formula & space group & method & remark & formation energy per atom [eV/atom] \\
\hline
In$_3$Al$_3$As$_3$Bi$_2$Sb & Cm, No. 8 & MS2 & doubtful: it includes the strain energy of another functional's geometry & -0.1 \\